DFT results

| Crystal | Space group | Case | Method | Remark | Result |
|---|---|---|---|---|---|
| CH2C(O)CHCCH* → CH2CCHCCH* + O* on Al/Ir-terminated IrAl(110) | - | - | harmonic transition-state theory on rev-vdW-DF2 | this method missed its lab check on barriers | log10 of the forward rate constant in s⁻¹ (200 °C) -0.9; log10 of the forward rate constant in s⁻¹ (300 °C) 1.6; log10 of the forward rate constant in s⁻¹ (400 °C) 3.3; log10 of the backward rate constant in s⁻¹ (300 °C, per site at unit coverages) 3.6 |
| ZnSe | F-43m | Na on Zn's site at the coherent twin boundary on (111), a rotation twin, charge -1 | DFT-r2SCAN | not checked against measurements | segregation energy (on the site nearest the fault plane, negative if bound, from the side of the polar fault on which the guest's energy is lower) -0.022 eV |
| gaseous Y(MeCp)2 | - | name: bis(methylcyclopentadienyl)yttrium | ωB97M-V//ωB97X-D3(BJ) | not checked against measurements; spin-contaminated | vertical electron affinity 0.14 eV; adiabatic electron affinity 0.28 eV; anion vertical detachment energy 0.29 eV |
| Gd,Ga-codoped polar orthorhombic (Pca2_1) Hf0.5Zr0.5O2 with Gd on 3.12% and Ga on 3.12% of the cation sites and compensating vacancies on 1.56% of the O sites | - | stress-free, one quasi-random Hf15Zr15GdGaO63 cell | r²SCAN+rVV10 | not checked against measurements | mean optical permittivity 4.84 |
| clean Cu(111) surface | - | reaction Ru(EtCp)2 → Ru(EtCp)* + EtCp* (Ru(EtCp)2 = bis(ethylcyclopentadienyl)ruthenium) at a full inhibitor layer of benzenethiol (bound by PhSH → C6H5S* + ½ H2; 5.4 per nm²), 1.48 nm² cell, gas at 10 Pa | transition-state theory on r²SCAN+rVV10 | not checked against measurements; a surface atom is drawn up, over an unknown barrier; from a constrained structure, not a true saddle; with estimated vibrations | Arrhenius activation energy of the reaction from the adsorbed state (250 °C) 3.97 eV; log10 of the prefactor of the reaction from the adsorbed state in s⁻¹ (250 °C) 13.9; log10 of the rate constant of the reaction from the adsorbed state in s⁻¹ (250 °C) -24.4; log10 of the reaction probability per collision (250 °C) -37.8 |
| reaction Al(N(CH3)2)3* → Al(N(CH3)2)2* + N(CH3)2* on Al-terminated Al3Ta(110) | - | - | harmonic transition-state theory on rev-vdW-DF2 | this method missed its lab check on barriers | log10 of the forward rate constant in s⁻¹ (200 °C) 4.8; log10 of the forward rate constant in s⁻¹ (300 °C) 6.2; log10 of the forward rate constant in s⁻¹ (400 °C) 7.1; log10 of the backward rate constant in s⁻¹ (300 °C, per site at unit coverages) 4.9; log10 of the reaction probability per collision from the gas (300 °C) 0.0 |
| amorphous indium gallium zinc oxide with an atomic ratio of In:Ga:Zn = 4:1:1 | - | Zn atom (bonded to 4 O; 3.74 Å from the defect) at an O vacancy (charge +2; the missing O was bonded to 1 In, 1 Ga and 2 Zn; nearest metals In at 2.3 Å, Zn at 2.4 Å, Zn at 2.5 Å, Ga at 3.1 Å and Zn at 3.2 Å) | DFT-r2SCAN | not checked against measurements; a learned potential made the glass; includes a lasting rearrangement of the glass; without the cell's charged background, about 0.2 eV higher per unit of positive charge; with the core hole its sign may differ | initial-state Zn 1s binding-energy shift (relative to its element's mean in the defect-free film) 0.32 eV; initial-state Zn 1s binding-energy shift (relative to the same atom without the defect) 0.49 eV |
| SiMe3F adsorbed on hydroxylated anatase TiO2(001), with 4.7 terminal OH per nm² | - | coverage 0.78 per nm², intact | rev-vdW-DF2//r²SCAN+rVV10 | not checked against measurements; the real surface's reconstruction is left out | adsorption energy (negative if bound) -0.52 eV |